[PBE] epsilon-tantalum mononitride in P-62m, B_{N}, 1 in 18 (remark: doubtful: it includes the strain energy of another functional's geometry): substitution energy = 2.6 eV
[revPBE+D3(BJ)] MgZn5O6 (magnesium zinc oxide) in Cm, Ag_{Zn} (site 5 of 5), 1 in 15 (remark: doubtful: it includes the strain energy of another functional's geometry): substitution energy = 4.1 eV
[SCAN] MnP-type platinum silicide, Co_{Pt}, 1 in 16 (remark: doubtful: it includes the strain energy of another functional's geometry): substitution energy = 0.4 eV
[PBEsol] GaAl2N3 (gallium aluminum nitride) in P3m1, Sn_{Ga}, 1 in 4: substitution energy = 3.3 eV
[PBEsol] GaNO4 in I-4, Cd_{Ga}, 1 in 4: substitution energy = 3.2 eV
[PBE+D3] trigonal Se in P3221, Sb substituting for Se, 1 in 27 (remark: doubtful: it includes the strain energy of another functional's geometry): substitution energy = -0.1 eV
[LDA] Ge3Si3N8 in Pm, S_{N} (site 3 of 8), 1 in 16: substitution energy = 3.8 eV
[SevenNet-0 (machine-learned potential)] Mg5Se2Te3 in C2/m, Hg substituting for Mg (site 3 of 3), 1 in 15: substitution energy = 2.0 eV